According to r2SCAN meta-GGA, SrTiP2O8 [C2/c, #15] (evaluated at temperature T = 600 K) has a median free path (heat carriers) of 3.8 nm, a median speed (heat carriers) of 2.8 km/s and a median lifetime (heat carriers) of 1.5 ps.
At the r2SCAN+U level, FeIn(BO3)2 [R-3] (at 600 K) shows a median free path (heat carriers) of 25 nm, a median speed (heat carriers) of 3.8 km/s and a median lifetime (heat carriers) of 5.2 ps.
According to r2SCAN meta-GGA, Ho2Na2B2TeO10 [P21/c, #14] (evaluated at temperature T = 300 K) has a median free path (heat carriers) of 32 nm, a median speed (heat carriers) of 2.8 km/s and a median lifetime (heat carriers) of 10 ps.
At the r2SCAN+rVV10 level, Ba4TeSeI2 [P2/m, #10] (evaluated at temperature T = 300 K) shows a median free path (heat carriers) of 27 nm, a median speed (heat carriers) of 1.7 km/s and a median lifetime (heat carriers) of 15 ps.
According to r2SCAN meta-GGA, Sc2O3 [R-3c, #167] (evaluated at temperature T = 600 K) has a median free path (heat carriers) of 19 nm, a median speed (heat carriers) of 4.5 km/s and a median lifetime (heat carriers) of 3.9 ps.
At the r2SCAN+rVV10 level, HoSI [Pmmn, #59] (evaluated at temperature T = 300 K) shows a median free path (heat carriers) of 12 nm, a median speed (heat carriers) of 1.6 km/s and a median lifetime (heat carriers) of 9.0 ps.
At the r2SCAN meta-GGA level, orthorhombic Sr2Si (evaluated at temperature T = 600 K) shows a median free path (heat carriers) of 7.4 nm, a median speed (heat carriers) of 1.9 km/s and a median lifetime (heat carriers) of 3.7 ps.
According to r2SCAN meta-GGA, UNa2O4 [Pbam, #55] (evaluated at temperature T = 300 K) has a median free path (heat carriers) of 14 nm, a median speed (heat carriers) of 2.8 km/s and a median lifetime (heat carriers) of 3.9 ps.
At the r2SCAN meta-GGA level, CaBiO3 [R3] (at 300 K) shows a median free path (heat carriers) of 51 nm, a median speed (heat carriers) of 2.4 km/s and a median lifetime (heat carriers) of 17 ps.
According to r2SCAN+rVV10, BiSiTe3 [R-3, #148] (evaluated at temperature T = 600 K) has a median free path (heat carriers) of 25 nm, a median speed (heat carriers) of 1.4 km/s and a median lifetime (heat carriers) of 14 ps.
According to r2SCAN+rVV10, Ba2ZnAsN [P21/m] (at 600 K) has a median free path (heat carriers) of 12 nm, a median speed (heat carriers) of 2.0 km/s and a median lifetime (heat carriers) of 5.9 ps.
At the r2SCAN+rVV10 level, SnMg2SiAs4 [I-4, #82] (evaluated at temperature T = 600 K) shows a median free path (heat carriers) of 110 nm, a median speed (heat carriers) of 2.4 km/s and a median lifetime (heat carriers) of 37 ps.
At the r2SCAN meta-GGA level, Cr4CuAgSe8 [F-43m, #216] (evaluated at temperature T = 600 K) shows a median free path (heat carriers) of 37 nm, a median speed (heat carriers) of 1.9 km/s and a median lifetime (heat carriers) of 15 ps.
At the r2SCAN+rVV10 level, NbOF3 [Cmcm, #63] (evaluated at temperature T = 300 K) shows a median free path (heat carriers) of 6.4 nm, a median speed (heat carriers) of 4.3 km/s and a median lifetime (heat carriers) of 1.4 ps.
At the r2SCAN meta-GGA level, RbBS3 [P21/c, #14] (evaluated at temperature T = 600 K) shows a median free path (heat carriers) of 2.1 nm, a median speed (heat carriers) of 1.9 km/s and a median lifetime (heat carriers) of 1.1 ps.
According to r2SCAN meta-GGA, SrPtRuO6 [P312] (at 600 K) has a median free path (heat carriers) of 9.3 nm, a median speed (heat carriers) of 2.4 km/s and a median lifetime (heat carriers) of 4.3 ps.